DFT results

compound, space group, case, functional, remark, result
ZrMnPt2, I4/mmm, -, PBEsol, -, "near-Fermi-level density of states (DOS, window half-width ≈ 0.4 eV) 0.680 states/eV per atom; spin polarization P close to the Fermi level -45.16 %; maximum site-projected spin moment 3.381 Bohr magnetons"
calcium palladium antimonide (Ca2Pd3Sb4), I4/mmm, "neutral Pd_i, cell size N_atoms = 36", r2SCAN+SOC, -, "near-Fermi-level density of states (DOS, window half-width ≈ 0.4 eV) 0.363 states/eV per atom"
Co2Ni2GeSi3, Pm, "Ir substituting for Co (10-fold site), 1 in 8", HSE12s, -, "near-Fermi-level density of states (DOS, window half-width ≈ 0.4 eV) 0.172 states/eV per atom"
strontium platinum gallium antimonide (Sr2Pt4Ga3Sb), P-4m2, "neutral Sb_Ga (5-fold site), cell size N_atoms = 30", HSE12s, -, "near-Fermi-level density of states (DOS, window half-width ≈ 0.4 eV) 0.327 states/eV per atom"
Ti3AlC2, P63/mmc, "Sb substituting for Al, 1 in 8", HSE12, -, "near-Fermi-level density of states (DOS, window half-width ≈ 0.4 eV) 0.212 states/eV per atom"
Ca2PdIn intermetallic, P4/mmm, -, HSE06, -, "near-Fermi-level density of states (DOS, window half-width ≈ 0.4 eV) 0.429 states/eV per atom"
MoRh4, I4/mmm, -, PBEsol, -, "near-Fermi-level density of states (DOS, window half-width ≈ 0.4 eV) 1.120 states/eV per atom; Hill-averaged shear modulus GH 154.8 GPa; Young's modulus E in the Hill approximation 394.0 GPa; single-crystal elastic constant C11 528.5 GPa; single-crystal elastic constant C12 119.9 GPa; single-crystal elastic constant C13 211.3 GPa"
NiAl3, Pnma, -, HSE06, -, "near-Fermi-level density of states (DOS, window half-width ≈ 0.4 eV) 0.234 states/eV per atom"
Mg3ScZr2 intermetallic, C2/m, -, r2SCAN+D3(BJ), -, "near-Fermi-level density of states (DOS, window half-width ≈ 0.4 eV) 0.850 states/eV per atom"
Pd13Tl9, P-3m1, "neutral Pd interstitial, 44-atom cell", r2SCAN+SOC, -, "near-Fermi-level density of states (DOS, window half-width ≈ 0.4 eV) 0.356 states/eV per atom"
NiAu4Cu3, Pmmm, -, HISS, -, "near-Fermi-level density of states (DOS, window half-width ≈ 0.4 eV) 0.242 states/eV per atom"
Pt2Ni2GeSi, P4mm, "neutral Ge_Ni, cell size N_atoms = 24", r2SCAN, -, "near-Fermi-level density of states (DOS, window half-width ≈ 0.4 eV) 0.390 states/eV per atom"
SrPdPO5, C2/c, "neutral Li interstitial, 32-atom cell", HSE06, -, "near-Fermi-level density of states (DOS, window half-width ≈ 0.4 eV) 0.077 states/eV per atom"
Ni2Ge, P63/mmc, "Au substituting for Ni (14-fold site), 1 in 24", MS-B86bl, -, "near-Fermi-level density of states (DOS, window half-width ≈ 0.4 eV) 0.557 states/eV per atom"
Ca2MgZn3, P63/mmc, "Cu substituting for Mg, 1 in 6", HSE06, -, "near-Fermi-level density of states (DOS, window half-width ≈ 0.4 eV) 0.440 states/eV per atom"
molybdenum boride (Mo3B2), P4/mbm, "Ge_Mo (6-fold site), doped with 4.17% germanium", r2SCAN, -, "near-Fermi-level density of states (DOS, window half-width ≈ 0.4 eV) 0.485 states/eV per atom"
Sc2Mn3Al intermetallic, R-3m, "Lu_Sc, 1/8 substitution", LDA, -, "near-Fermi-level density of states (DOS, window half-width ≈ 0.4 eV) 1.058 states/eV per atom"
palladium platinum nickel silicide (PdPtNi2Si4), Pm, -, WC, -, "near-Fermi-level density of states (DOS, window half-width ≈ 0.4 eV) 0.315 states/eV per atom"
barium strontium rhodium germanide (BaSrRhGe), R3m, "neutral V_Ba, cell size N_atoms = 28", HSE06, -, "near-Fermi-level density of states (DOS, window half-width ≈ 0.4 eV) 0.760 states/eV per atom"
SrFe2PAs, I4mm, "Ga substituting for As, 1 in 5", SCAN+rVV10, -, "near-Fermi-level density of states (DOS, window half-width ≈ 0.4 eV) 0.645 states/eV per atom"
In2GeO, Fdd2, -, MS2, "doubtful: the average over energy may be far from the value at the Fermi level itself, and can even change the other way", "near-Fermi-level density of states (DOS, window half-width ≈ 0.4 eV) 0.137 states/eV per atom"
iron manganese tin nitride (Fe2MnSnN), P4/mmm, "Cu_Fe, 1/12 substitution", PBEsol, doubtful, "near-Fermi-level density of states (DOS, window half-width ≈ 0.4 eV) 0.916 states/eV per atom; spin polarization P close to the Fermi level -21.01 %; net spin magnetization integrated over the cell 13.98 Bohr magnetons; maximum site-projected spin moment 1.518 Bohr magnetons"
ScPd7Ga2 intermetallic, I4/mmm, "Li_Pd (4-fold site), doped with 7.14% lithium", PBEsol, -, "near-Fermi-level density of states (DOS, window half-width ≈ 0.4 eV) 0.265 states/eV per atom"
Cu7Zn2 intermetallic, P-62m, -, PBEsol+D3(BJ), -, "near-Fermi-level density of states (DOS, window half-width ≈ 0.4 eV) 0.285 states/eV per atom"
manganese aluminum boride MAB phase, Cmmm, "Ga_B, 1/10 substitution", PBEsol, -, "near-Fermi-level density of states (DOS, window half-width ≈ 0.4 eV) 0.628 states/eV per atom; spin polarization P close to the Fermi level 2.56 %; net spin magnetization integrated over the cell 0.557 Bohr magnetons; maximum site-projected spin moment 0.372 Bohr magnetons"
barium niobium oxide (BaNb7O9), P4/mmm, -, r2SCAN, -, "near-Fermi-level density of states (DOS, window half-width ≈ 0.4 eV) 0.238 states/eV per atom"
platinum telluride (Pt8Te), I4/mmm, -, HSEsol, -, "near-Fermi-level density of states (DOS, window half-width ≈ 0.4 eV) 0.710 states/eV per atom"
rocksalt titanium nitride, Fm-3m, -, LDA, -, "near-Fermi-level density of states (DOS, window half-width ≈ 0.4 eV) 0.395 states/eV per atom"
Lu6PS4, Cmcm, -, r2SCAN, -, "near-Fermi-level density of states (DOS, window half-width ≈ 0.4 eV) 0.474 states/eV per atom"
ZrTiCSe, P-6m2, -, OFR2, -, "near-Fermi-level density of states (DOS, window half-width ≈ 0.4 eV) 0.297 states/eV per atom"
Pu4AsP3, Pm-3m, -, PBEsol, -, "near-Fermi-level density of states (DOS, window half-width ≈ 0.4 eV) 2.914 states/eV per atom; spin polarization P close to the Fermi level 95.06 %; Hill-averaged shear modulus GH 55.16 GPa; Young's modulus E in the Hill approximation 136.9 GPa; max. Γ phonon freq. (computed cell) 237.7 cm⁻¹; maximum site-projected spin moment 4.558 Bohr magnetons"
ZrTi2Fe3, P4/mmm, "Cu substituting for Fe (next to 6 Fe, 4 Ti and 4 Zr), 1 in 12", HSE06, -, "near-Fermi-level density of states (DOS, window half-width ≈ 0.4 eV) 0.253 states/eV per atom"